compound & space group & system & theory & remark & result \\
\hline
Ac3Mg3Ni2Zn & P-62m, #189 & (10-10) face, NSP calculation & DFT-PBEsol & - & WF 2.71 eV \\
La5Ni3Ga2Si3IF & R3m & - & r²SCAN+rVV10 & - & E_f -1.16 eV atom⁻¹ \\
SrMn3InAl7Te16 & P1, #1 & - & DFT-HSE06 & - & maximum atomic magnetic moment μ_max 4.52 Bohr magnetons; saturation magnetization 0.00 T \\
Ti7MoN8 & P-43m, #215 & - & DFT-r2SCAN & - & E_f -1.73 eV atom⁻¹ \\
MgBeTe2 & I-42d & - & DFT-HSE06 & - & computed bandgap 2.90 eV \\
RhTe & P6_3/mmc, #194 & - & r²SCAN+rVV10 & - & magnetic moment 0.00 μB per atom \\
TaO & Pm-3m, #221 & - & DFT-PBEsol & - & G-modulus 180 GPa; elastic modulus (E) 447 GPa \\
Ba3Lu3IrO9 & R3, #146 & - & DFT-r2SCAN & - & volume per atom 15.3 Å³/atom \\
LiPb4GdTh6Cl36 & P1, #1 & - & r²SCAN+rVV10 & - & K_0 18 GPa \\
Cs2Th2Se5 & Cmc2_1, #36 & (0 1 0) face & r²SCAN+rVV10 & perhaps lowered by a distortion & surface formation energy 0.47 J/m^2 \\
MnV2Te3 & P63/mcm & - & DFT-r2SCAN & - & E_f -0.61 eV atom⁻¹ \\
Ti4Sb2S11 & P3 & - & r²SCAN+rVV10 & - & volume per atom 23.8 Å³/atom \\